gaseous MoCl5(OMe2)⁻, triplet, anion of: pentachloro(dimethyl ether)molybdenum
functional: ωB97X-D3(BJ)
θ_max(Cl–Mo–O): 178 deg